Within rev-vdW-DF2, the band of the C-C stretch of CH bonded to two C and Hf (the higher in wavenumber of 2 such; 2 modes per cell) at the reacting site after the step O-Hf(C5H5)(NMe2)(OH)* + H2O → O-Hf(C5H5)(OH)2* + HNMe2 (earlier: HfCp(NMe2)3 binds at O-H and loses NMe2 as HNMe2, then H2O replaces the grafted group's NMe2 with OH, releasing HNMe2) on (101) surface of α-cristobalite SiO2 with 4.9 Q³ silanols/nm² (cell covering 1.6 square nanometres) (remark: the product may have lower forms) is found to have a mean length of the stretching bonds of 1.422 Å.